crystal & space group & theory & result \\
\hline
Y$_{4}$Ga$_{2}$N & I4/mmm, no. 139 & PET-OMat-S (machine-learned potential) & lowest optical-branch frequency at the BZ center (negative for an imaginary mode) 85.82 cm^-1 \\
Ti2ZnSn & I4/mmm & r2SCAN meta-GGA & average volume per atom 17.0 Å³/atom \\